DFT results

We ran r²SCAN-D4/SMD//B3LYP-D4 with 12 explicit outer waters on the aqueous equilibrium [B(C3H3O4)(OH)2(H2O)] ⇌ [B(C3H2O4)(OH)2]⁻ + H2O + H⁺ (ligand, in any protonation state: malonate) (remark: the same calculation in ωB97M-V/SMD missed its lab check; the method's mean absolute error on like measurements is 2.6 log units) and found that its pKa (25 °C) is -3.4.
When Be migration by the vacancy mechanism in TaN (space group P-6m2) (on Ta's site, paired with a vacancy of Ta) is calculated with r2SCAN meta-GGA (remark: this method missed its lab check; a structure wasn't relaxed in its final electronic state), the activation energy of diffusion at a fixed vacancy concentration is 1.60 eV.
We ran HSE06-D3(BJ)//r²SCAN+rVV10 on the reaction Ta-N-H* + TaCl5 → Ta-N-TaCl4* + HCl (next cycle's ligand exchange; following N-H* + TaCl5 → N-TaCl4* + HCl and then N-TaCl4* + NH3 → N-TaCl3(NH2)* + HCl and then N-TaCl3(NH2)* + NH3 → N-TaCl2(NH2)2* + HCl and then N-TaCl2(NH2)2* + NH3 → N-TaCl(NH2)3* + HCl and then N-TaCl(NH2)3* + NH3 → N-Ta(NH2)4* + HCl; the grafted Ta is bonded to one NH of the surface) on β-Si3N4(0001) with 6.0 NH2 and 6.0 NH per nm² (1.50 nm² cell) and found that its calculated band gap of the thin slab before the reaction step (surface states included) is 4.10 eV, its vacuum-referenced highest occupied level of the unreacted slab is -4.96 eV, its slab LUMO energy relative to vacuum before the reaction step is -0.86 eV, its calculated energy gap of the reacted thin slab including surface states once any gaseous product has left is 2.90 eV, its position of the slab's highest filled level on the vacuum scale following the reaction and release of any volatile product is -6.44 eV and its E_LUMO − E_vac of the slab after reaction, with any gaseous byproduct removed is -3.54 eV.
We ran HSE06 on r²SCAN+rVV10 geometries on polar orthorhombic (Pca21) HfO2 with Lu on 6.25% of the cation sites and compensating vacancies on 1.56% of the O sites ((001) film at 0% biaxial strain, one quasi-random Hf30Lu2O63 cell, uniform polarization reversal with oxygen crossing the cation planes, through Pbcm) and found that its calculated band gap (at the transition state) is 4.74 eV.
We ran HSE06 on r²SCAN geometries on a Ga atom (bonded to 4 O; 2.17 Å from the defect) at an O vacancy (charge +2; the missing O was bonded to 1 Ga and 2 Zn; nearest metals Zn at 1.9 Å, Ga at 2.2 Å, Zn at 2.6 Å, Ga at 3.2 Å and Ga at 3.9 Å) in amorphous Ga-Zn-O with Ga:Zn = 1:2 (remark: such values missed their lab check; a learned potential made the glass; includes a lasting rearrangement of the glass) and found that its quadrupole interaction constant C_Q of the ⁷¹Ga nucleus is 22.8 MHz.
We ran HSE06 hybrid DFT on an Al dopant on a C site in 4H-SiC (space group P6₃mc) (on the quasi-cubic site of C, net spin 1 μB at charge +2 and 2 μB at charge +1, in a metastable form at charge +1) (remark: the same atoms are lower as another defect; the spin is unsure; a lower electronic state was found; such values missed their lab check) and found that its E(q = +2, Req of q = +1) − E(q = +2, Req of q = +2) is 0.70 eV, its Huang–Rhys factor for lattice relaxation after the charge-state change +1 → +2, evaluated in charge state +2 is 18, its effective vibrational quantum ħΩ at charge +2 along the generalized coordinate Q between charge states +2 and +1 is 35 meV, its E(q = +1, Req of q = +2) − E(q = +1, Req of q = +1) is 1.05 eV, its Huang–Rhys factor for lattice relaxation after the charge-state change +2 → +1, evaluated in charge state +1 is 36 and its effective vibrational quantum ħΩ at charge +1 along the generalized coordinate Q between charge states +2 and +1 is 27 meV.
We ran LAK on r²SCAN geometries on a Zn atom (bonded to 5 O at 1.93 to 2.23 Å) in amorphous In-Ga-Zn oxide (In:Ga:Zn = 2:1:3) (defect-free, quenched sample 5) (remark: such values missed their lab check; a learned potential made the glass) and found that its ⁶⁷Zn quadrupole coupling constant (C_Q) is -25.9 MHz.
We ran LAK on r²SCAN geometries on a Ga atom (bonded to 5 O at 1.88 to 2.02 Å) in amorphous Ga-Zn-O with Ga:Zn = 1:1 (defect-free, quenched sample 3) (remark: such values missed their lab check; a learned potential made the glass) and found that its quadrupole interaction constant C_Q of the ⁷¹Ga nucleus is -23.8 MHz.
When the TaC(100)-supported Mg_5 cluster (bare support) (lowest form found, unreacted with the surface) is calculated with r²SCAN+rVV10 (remark: this method missed its lab check; a larger cell may hold a lower, longer shape), the energy gain per atom on clustering of isolated adatoms (positive if clustering is favorable) is 0.61 eV, the detachment energy of one atom to an isolated adatom is 0.58 eV, the E/atom above the bulk metal is -0.07 eV, the Eb = (E_slab + n E_atom − E_cluster/slab)/n is 1.89 eV and the fragmentation energy into adsorbed clusters of 3 and 2 atoms is 0.81 eV.
We ran optB88-vdW//rev-vdW-DF2 on the reaction CH3C(CH3)NCCH2* → CH3CCH3* + CH2CN* on Ni/Si-terminated NiSi(010) (axes b < a < c) (remark: the same calculation in rev-vdW-DF2 missed its lab check) and found that its transition-state energy relative to the adsorbed reactant is 1.17 eV.
When the reaction Rh(EtCp)(cod)* → Rh(cod)* + (EtCp)* on Rh(211) precovered with 11.2 H per nm² (1.78 nm² cell, cod: 1,5-cyclooctadiene) is calculated with harmonic transition-state theory on r²SCAN+rVV10//rev-vdW-DF2 (remark: the same calculation in rev-vdW-DF2 missed its lab check on clean surfaces' barriers; the slab's lower magnetic state isn't used; may be too fast, as any rise to the separated fragments isn't counted), the log10 of the reactive sticking probability at 300 °C, assuming no blocking by the layer is 0.0.
We ran r2SCAN meta-GGA on Ni migration by the vacancy mechanism in V2AlC (space group P63/mmc) (on Al's site, paired with a vacancy of Al) (remark: this method missed its lab check; diffusion in real samples may be far faster) and found that its activation energy for diffusion including the vacancy formation energy relative to bulk aluminum is 3.98 eV.
We ran HSE06 hybrid DFT on an Ir dopant on a Ga site in wurtzite GaN (space group P6₃mc) (charge -1, spin 3/2, about C3v symmetry, nucleus: Ga with 4 N at 1.93 to 1.95 Å, 6.38 Å from the atom with the most spin, mean of 6 alike) (remark: the sign means little, as η is near 1) and found that its nuclear quadrupole coupling constant (NQCC) of gallium-69 is -4.01 MHz and its nuclear quadrupole coupling asymmetry η is 0.96.
When the reaction of [V(H₂O)₆]³⁺ with NH₂OH in water to yield [V(NH₂OH)(H₂O)₅]³⁺ and H₂O (ligand, in any protonation state: hydroxylamine) is calculated with LC-ωPBE-D3(BJ)/SMD//B3LYP-D4 with no outer waters (remark: the same calculation in ωB97M-V/SMD missed its lab check; the method's mean absolute error on like measurements is 10.4 log units), the log K for binding at 25 °C is 8.9.
When initially clean diamond(100)-(2×1) with symmetric dimers after adsorption of 19.8 Cl atoms per nm² (1.01 nm² cell) is calculated with r²SCAN+rVV10 (remark: a rebuilt layer, which a real surface needn't reach; r2SCAN+rVV10's magnetism here may be an artefact), the total number of ruptured back bonds in the cell is 32.
We ran HSE06 hybrid DFT on a Ti dopant on a Zn site in zinc blende ZnS (space group F4̄3m) (net spin 1 μB at charge +1 and 2 μB at charge 0) and found that its (+/0) thermodynamic transition level above the valence band edge is 1.88 eV and its (+/0) thermodynamic transition level below the conduction band edge is 1.50 eV.